First-principles data

Calculations on a rhombohedral SrNiCu2(11-20) slab in R3m, #160 (slab thickness = 6.2 Å) with DFT (PBEsol) yield a calculated band gap of 0.0 eV.
Calculations on a neutral Tl_{i} center in rhombohedral KScTl2I6 in R3, #146 (30-site supercell) with LC-ωPBE yield a calculated gap between filled and empty levels of 5.505 eV, a net spin moment of the cell of 1 μB and a largest spin moment on one atom of 0.840 μB.
With DFT (LDA), we obtain for the (11-20) surface of LiLuTe2 in R-3m (10.5 Å film) (remark: doubtful: it includes the strain energy of another functional's geometry) a surface energy of 0.8 J/m².
Calculations on a neutral As_{Sb} center (site 4 of 4) in triclinic In5GaAs2Sb4 in P1, #1 (36-site supercell, all Δμ = 0 relative to the elemental phases) with SOGGA11 (remark: doubtful: it includes the strain energy of another functional's geometry) yield a defect formation energy of -0.4 eV.
With HSE03, we obtain for a monoclinic InGaAl3Sb5(010) slab in Cm, #8 (slab thickness = 6.6 Å) an ionization potential of 5.1 eV.
Calculations on a (110) film of WRh8 (about 11 Å thick ({100} on the underlying cubic axes), with Co for the outermost Rh) with hybrid DFT (HSE06) (remark: doubtful: the result may owe much to the strain of another method's geometry) yield a work function of 3.7 eV.
With rVV10, we obtain for S substituting for O (site 2 of 4) in SrBi2O4 in C2/m (12.5% S) a lattice constant a of 21.45 Å, a lattice constant b of 4.398 Å, a lattice constant c of 6.441 Å, a mean distance from the doped site to its nearest neighbour of 2.539 Å and a change in volume per atom of 11.74 %.
With optB88-vdW, we obtain for a tetragonal BaMn2PAs(100) slab in I4mm, #107 (slab thickness = 5.7 Å) a net moment of 0.9 μB per atom.
Calculations on a neutral Bi_{i} center in trigonal NiIn6Bi2 in P31m, #157 (27-site supercell, all Δμ = 0 relative to the elemental phases) with BEEF-vdW (remark: doubtful: it includes the strain energy of another functional's geometry) yield a defect formation energy of 1.4 eV.
With r²SCAN+SOC, we obtain for a trigonal Nb2CN(11-20) slab in P3m1, #156 (slab thickness = 6.2 Å) a work function of 3.7 eV.
Calculations on a neutral Sc-on-Al antisite in YScAlInN4 in P2/m (32-atom cell) with hybrid DFT (HSE06) yield a calculated widest gap near the Fermi level of 2.312 eV and a calculated gap between filled and empty levels of 2.312 eV.
Calculations on a monoclinic Ag5Zn2Ga4(110) slab in C2/m, #12 (slab thickness = 9.0 Å) with DFT (LDA) yield a density of states within about 0.2 eV of the Fermi level of 0.303 states/eV per atom.
With hybrid DFT (HSE06), we obtain for orthorhombic Pb2Sn2Se2STe in Amm2, #38 (remark: doubtful: it includes the strain energy of another functional's geometry) an energy of mixing from Pb2Sn2S3Te and Pb2Sn2Se3Te in the Amm2 structure of 5.824 meV/atom.
With PET-MAD-S 1.6 (machine-learned potential), we obtain for MgIn2Ga2 in P4/mbm a shear modulus (Hill average) of 8.41 GPa, a Young's modulus (Hill average) of 23.74 GPa, an elastic constant C11 of 64.09 GPa, an elastic constant C12 of 42.55 GPa, an elastic constant C13 of 31.72 GPa and an elastic constant C33 of 62.98 GPa.
With DFT (r2SCAN), we obtain for a rhombohedral In3Se(10-10) slab in R-3m, #166 (slab thickness = 6.8 Å) a calculated band gap of 0.0 eV.
Calculations on the (110) surface of Ir2InGa in P4/mmm (8.4 Å film) with HSE12s+SOC yield a density of states within about 0.2 eV of the Fermi level of 0.476 states/eV per atom.
Calculations on LuH3 in P-3c1 with hybrid DFT (HSE06) yield an energy of formation of -0.7 eV per atom.
With HSEsol+SOC, we obtain for tetragonal NbRu5Al4 in P4/mmm, #123 a density of states within about 0.2 eV of the Fermi level of 0.434 states/eV per atom.
With rVV10, we obtain for orthorhombic Co2Te2ClBr in Pmm2, #25 (remark: doubtful) a density of states within about 0.2 eV of the Fermi level of 0.511 states/eV per atom and a spin polarisation near the Fermi level of -7.61 %.
With PET-OMAD-S (machine-learned potential), we obtain for tetragonal V5Al3 in I4/mmm, #139 (remark: doubtful: the cell is unstable against strain in DFT) an elastic constant C11 of 155.2 GPa, an elastic constant C12 of 192.4 GPa, an elastic constant C13 of 122.7 GPa, an elastic constant C33 of 236.2 GPa and an elastic constant C44 of 100.7 GPa.
With DFT (r2SCAN), we obtain for Ga substituting for Al (next to 12 Sc) in Sc5Al3 in C2/m (1 in 12) a substitution energy of -0.3 eV.
With rev-vdW-DF2, we obtain for monoclinic ordered Sn0.3Ge0.3Si0.4 in Cm, #8 a calculated gap between filled and empty levels of 0.035 eV.
With DFT (r2SCAN), we obtain for a tetragonal ZrCo4Ge6(001) slab in I-42m, #121 (slab thickness = 12.8 Å) a surface energy of 1.3 J/m².
With vdW-DF3-opt2, we obtain for a (010)-oriented film of ScPdAu4 (ca. 9 Å thick, in the ordered crystal's own setting, outermost Au sites occupied by Ag) a work function of 4.6 eV.